First-principles data

PBEsol on HSE06 geometries predicts that In on Si's site next to a vacancy of Si in diamond cubic Si in Fd-3m (charge 0, spin 1/2, about C2h symmetry, nucleus: Si with 4 Si at 2.36 to 2.38 Å, 3.93 Å from the atom with the most spin, mean of 2 alike) (remark: sensitive to the k-mesh; the isotropic part lacks core polarization) has an isotropic ²⁹Si hyperfine coupling a of -9.88 MHz and an axial ²⁹Si hyperfine coupling b (A∥ = a + 2b) of -1.53 MHz.
hybrid DFT (HSE06) predicts that P on Si's site next to a vacancy of Si in 4H-SiC in P63mc (4H polytype, charge -1, spin 1, on the hexagonal site of Si and the quasi-cubic site of Si, about Cs symmetry, nucleus: Si with 4 C at 1.82 to 1.92 Å, 3.68 Å from the atom with the most spin) (remark: the isotropic part lacks core polarization) has an isotropic ²⁹Si hyperfine coupling a of 10.8 MHz and an axial ²⁹Si hyperfine coupling b (A∥ = a + 2b) of 0.08 MHz.
r²SCAN on HSE06 geometries predicts that B on Si's site next to O on N's site in beta-Si3N4 in P63/m (charge -1, spin 1/2, on the N site with 3 Si at a mean 1.74 Å, about C1 symmetry, nucleus: Si with 4 N at 1.71 to 1.80 Å and 1 B at 2.27 Å, 2.27 Å from the atom with the most spin) (remark: this charge is never the stable one; the isotropic part lacks core polarization) has an isotropic ²⁹Si hyperfine coupling a of -3.63 MHz and an axial ²⁹Si hyperfine coupling b (A∥ = a + 2b) of -11.8 MHz.
hybrid DFT (HSE06) gives Si_Hf in zircon-type HfSiO₄ (charge +2, spin 1, about C1 symmetry, nucleus: Si with 4 O at 1.60 to 1.72 Å, 1.72 Å from the atom with the most spin) (remark: a lower, rearranged state exists; the isotropic part lacks core polarization) an isotropic ²⁹Si hyperfine coupling a of 14.8 MHz and an axial ²⁹Si hyperfine coupling b (A∥ = a + 2b) of -0.48 MHz.
r²SCAN on HSE06 geometries gives the C_Si–Ge_Si complex in alpha-quartz SiO₂ (charge +1, spin 1/2, about C1 symmetry, nucleus: Si with 4 O at 1.60 to 1.66 Å, 1.66 Å from the atom with the most spin) (remark: the isotropic part lacks core polarization) an isotropic ²⁹Si hyperfine coupling a of 41.0 MHz and an axial ²⁹Si hyperfine coupling b (A∥ = a + 2b) of -0.78 MHz.
hybrid DFT (HSE06) predicts that the Si_Ga–Va_Ga complex in GaN (charge +1, spin 3/2, about C1 symmetry, nucleus: Si with 4 N at 1.71 to 1.81 Å, part of the defect, 5.15 Å from the atom with the most spin) (remark: a state with opposed spins is lower; the ground state is unsure; the isotropic part lacks core polarization) has an isotropic ²⁹Si hyperfine coupling a of 1.20 MHz and an axial ²⁹Si hyperfine coupling b (A∥ = a + 2b) of -0.11 MHz.
hybrid DFT (HSE06) gives Feᵢ in zinc-blende SiGe in F4̄3m (an ordered alloy, charge 0, spin 1, about Td symmetry, nucleus: Si with 4 Ge at 2.39 to 2.40 Å, 4.61 Å from the atom with the most spin, mean of 12 alike) (remark: the isotropic part lacks core polarization) an isotropic ²⁹Si hyperfine coupling a of -2.58 MHz and an axial ²⁹Si hyperfine coupling b (A∥ = a + 2b) of -0.40 MHz.
PBEsol on HSE06 geometries gives Cu_Si in sinoite (Si₂N₂O) (charge +1, spin 2, about C1 symmetry, nucleus: Si with 1 O at 1.61 Å and 3 N at 1.71 to 1.74 Å, 3.19 Å from the atom with the most spin) (remark: the isotropic part lacks core polarization) an isotropic ²⁹Si hyperfine coupling a of 5.50 MHz and an axial ²⁹Si hyperfine coupling b (A∥ = a + 2b) of 0.19 MHz.